Simulation summary

compound	case	theory	remark	ΔE_r for forming the adsorbed products from the non-interacting reactants [eV]	overall energy change of reaction from isolated reactants to isolated products [eV]
amorphous Al2O3 with 7.2 OH per 100 Å² of surface	reaction O-H* + MoOF4 → O-MoOF3* + HF at a full inhibitor layer of bis(dimethylamino)dimethylsilane (bound by SiMe2(NMe2)2 + H* → SiC4H12N* + C2H7N; 1.8 per nm²), 1.11 nm² cell	optB88-vdW//r²SCAN+rVV10	not checked against measurements; one patch of a glass that a learned potential made; the slab has a lower form	-1.20	-1.06